DFT (PBEsol) predicts that MgSc2Fe in P4/mmm (-2% biaxial strain parallel to (001)) (remark: doubtful) has a density of states within about 0.2 eV of the Fermi level of 0.506 states/eV per atom and a mean Fermi velocity of 3.560 10⁵ m/s. r2SCAN meta-GGA gives Co2Ni2In2BiSb in Pm a density of states within about 0.2 eV of the Fermi level of 0.585 states/eV per atom. WC gives Mo in Im-3m (uniaxial [001] strain of -1.2%) a density of states within about 0.2 eV of the Fermi level of 0.628 states/eV per atom and a mean Fermi velocity of 7.892 10⁵ m/s. WC predicts that Ti3Fe4Ga in P4/mmm (remark: doubtful) has a density of states within about 0.2 eV of the Fermi level of 0.601 states/eV per atom. r2SCAN meta-GGA predicts that Co7Ga3 in C2/m has a density of states within about 0.2 eV of the Fermi level of 0.603 states/eV per atom, a spin polarisation near the Fermi level of -44.69 % and a largest spin moment on one atom of 2.057 μB. MVS gives CaRu2BGe2 in P4/mmm a density of states within about 0.2 eV of the Fermi level of 0.318 states/eV per atom. WC gives B2 CoSi (uniaxial [001] strain of +0.8%) a density of states within about 0.2 eV of the Fermi level of 0.882 states/eV per atom, a mean Fermi velocity of 2.507 10⁵ m/s, a spin polarisation near the Fermi level of -55.86 % and a largest spin moment on one atom of 0.499 μB. MS-B86bl predicts that IrMoO5 in Amm2 (under an applied pressure of 6 GPa) has a density of states within about 0.2 eV of the Fermi level of 0.239 states/eV per atom. r2SCAN+D3(BJ)-ATM gives Nb3Ru4In in R-3m a density of states within about 0.2 eV of the Fermi level of 0.981 states/eV per atom. r2SCAN meta-GGA predicts that GdPtSi in I4_1md has a density of states within about 0.2 eV of the Fermi level of 0.560 states/eV per atom, a spin polarisation near the Fermi level of 6.57 % and a largest spin moment on one atom of 6.826 μB. DFT (PBEsol) gives MgNi2Ga in Fm-3m (lattice fixed to that of MgPd2Ga) a density of states within about 0.2 eV of the Fermi level of 0.714 states/eV per atom, a mean Fermi velocity of 4.753 10⁵ m/s, a shear modulus (Hill average) of 9.73 GPa, a Young's modulus (Hill average) of 27.65 GPa, an elastic constant C11 of 66.98 GPa and an elastic constant C12 of 53.64 GPa. r2SCAN meta-GGA gives GdMn2Si2 in I4/mmm a density of states within about 0.2 eV of the Fermi level of 0.599 states/eV per atom, a spin polarisation near the Fermi level of -30.74 % and a largest spin moment on one atom of 6.776 μB. SCAN+rVV10 predicts that rock-salt CdSe has a density of states within about 0.2 eV of the Fermi level of 0.234 states/eV per atom, a mean Fermi velocity of 3.317 10⁵ m/s and an energy relative to the NiAs type structure of -34.68 meV/atom. DFT (PBEsol) gives FeCoNi2 in I4/mmm (-1.2% biaxial strain parallel to (001)) a density of states within about 0.2 eV of the Fermi level of 0.622 states/eV per atom, a mean Fermi velocity of 3.630 10⁵ m/s, a spin polarisation near the Fermi level of -50.20 %, a largest spin moment on one atom of 2.672 μB, an energy relative to the unstrained cell of 3.787 meV/atom and a mean in-plane stress, positive in tension of -4.643 GPa. TM gives VSn in P6/mmm (+2% biaxial strain in the (10-10) plane) a density of states within about 0.2 eV of the Fermi level of 0.859 states/eV per atom. DFT (PBEsol) predicts that AlAsS2 in P2/c has a density of states within about 0.2 eV of the Fermi level of 0.159 states/eV per atom. MN12-SX predicts that TaIrCoZn in F-43m has a density of states within about 0.2 eV of the Fermi level of 0.198 states/eV per atom, a spin polarisation near the Fermi level of 99.75 % and a largest spin moment on one atom of 1.571 μB. DFT (PBEsol) predicts that Ti5Co3 in P4/mmm (under an applied pressure of 9 GPa) has a density of states within about 0.2 eV of the Fermi level of 0.859 states/eV per atom, a spin polarisation near the Fermi level of 0.57 % and a largest spin moment on one atom of 0.296 μB. HSE06 hybrid DFT gives LuFeZn4 in F-43m (remark: doubtful: the run may have ended in a false, metastable or unconverged electronic or spin state) a density of states within about 0.2 eV of the Fermi level of 0.421 states/eV per atom, a spin polarisation near the Fermi level of -41.52 % and a largest spin moment on one atom of 2.955 μB. DFT (PBEsol) predicts that InGeP in R3m (lattice fixed to that of NaGeP) has a density of states within about 0.2 eV of the Fermi level of 0.326 states/eV per atom and a mean Fermi velocity of 8.320 10⁵ m/s. DFT-LDA gives Ta3Os in Pm-3n (+1.5% uniaxial strain along [110]) a density of states within about 0.2 eV of the Fermi level of 0.597 states/eV per atom. r2SCAN meta-GGA predicts that Hf3Zr2N4 in C2/m has a density of states within about 0.2 eV of the Fermi level of 0.343 states/eV per atom. DFT-LDA gives ScRhCoGe in F-43m (at 15 GPa) a density of states within about 0.2 eV of the Fermi level of 0.713 states/eV per atom, a mean Fermi velocity of 2.900 10⁵ m/s, a spin polarisation near the Fermi level of 14.16 % and a largest spin moment on one atom of 0.490 μB. r2SCAN+SOC gives ordered Hf2.5Zr0.5CP in Amm2 (+3% biaxial strain parallel to (100)) a density of states within about 0.2 eV of the Fermi level of 0.378 states/eV per atom.